At the r2SCAN+rVV10 level, AsAuC (P-3) shows a density ρ of 9.05 g/cc, a decomposition energy (negative if stable) of 100 meV/atom, an atomization energy per atom of 4.77 eV atom⁻¹ and a DOS at E_F of 0.22 per eV per atom.